Within DFT (LDA), wurtzite AlN with Hf on 6.25% of the cation sites and compensating vacancies on 2.08% of the cation sites ((0001) film at 0% biaxial strain, one quasi-random Al44Hf3N48 cell, uniform polarization reversal through the layered hexagonal structure) (remark: the same calculation in r2SCAN+rVV10 missed its lab check; real films switch at far lower fields) is found to have an intrinsic coercive field from the maximum slope of the switching path, forward of 27.9 MV/cm and a theoretical intrinsic coercivity from the steepest slope of the polarization-reversal path, backward of 27.9 MV/cm.